r2SCAN run on CaLa2Y2W2O12 (space group C2/m, #12) finished: mass density = 6.47 g cm⁻³, formation energy ΔEcp relative to the most competing phases = 33 meV/atom, cohesive energy (E_coh) = 6.86 eV atom⁻¹
r2SCAN run on RuOsSi2 (space group P21, #4) finished: mass density = 10.90 g cm⁻³, formation energy ΔEcp relative to the most competing phases = -1 meV/atom, cohesive energy (E_coh) = 6.46 eV atom⁻¹